Computed values

hydroxylated monoclinic HfO2(-111), with 2.3 terminal OH and 2.3 bridging OH per nm², reaction O-Hf(C5H5)(NMe2)2* + O3 → O-Hf(NMe2)2(C5H5O3)* (oxidant's insertion; following O-H* + HfCp(NMe2)3 → O-Hf(C5H5)(NMe2)2* + HNMe2; the grafted Hf is bonded to two O of the surface), 1.31 nm² cell | r²SCAN+rVV10 | net charge of the reacting Hf atom from Bader analysis of the transition state 2.43 e